Computed values

DFT (r2SCAN) run on Ta2W (I4/mmm) finished: ε″ (interband, 3 eV) = 18, ε″ (interband, 5 eV) = 17
r²SCAN+rVV10 run on Cs2SnBr2F4 (I4/mmm) finished: electron effective mass m_n* (density of states) = 0.63 m0, N_c at 300 K = 1.2e+19 cm^-3, energy distance from the lowest conduction band to the next = 2.69 eV, effective mass of holes = 2.1 m0, effective hole mass for density of states calculations = 3.8 m0, valence band effective density of states N_v at 300 K = 1.8e+20 cm^-3
DFT (r2SCAN) run on Y4Rh3Zn (Pmmm) finished: ⟨V_Bader⟩(Y) = 15.2 Å^3, ⟨V_Bader⟩(Rh) = 26.7 Å^3, ⟨V_Bader⟩(Zn) = 23.2 Å^3
DFT (r2SCAN) run on Cu2TiGa (Fm-3m) finished: calculated E_gap = 0.00 eV
r²SCAN+rVV10 run on Pb6LaO7Br (Cmcm) finished: pressure coefficient of the band gap dE_g/dP = -69.4 meV/GPa, calculated ∂E_g/∂(ln V) = 1.93 eV, calculated volume deformation potential of the minimum direct band gap = 1.61 eV, modulus of hydrostatic compression = 27.8 GPa
r²SCAN+rVV10 run on Bi16Te3 (R-3m) finished: mean atomic volume = 35.3 Å³ per atom
DFT (r2SCAN) run on Rh4PtGa (Cmmm) finished: CIELAB lightness = 88, a* = 0.00, b* = 4, chroma C* = 4
r²SCAN+U run on Na3MnSiO4(BO3) (P21/m) finished: manganese electric field gradient (V_zz) = 1.50 ×10²¹ V/m², asymmetry parameter η of the Mn EFG tensor = 0.79, Mn NQCC (absolute value) = 11.9 MHz, maximum manganese nuclear quadrupole resonance (NQR) frequency = 3.27 MHz, silicon electric field gradient (V_zz) = -0.44 ×10²¹ V/m², asymmetry parameter η of the Si EFG tensor = 0.05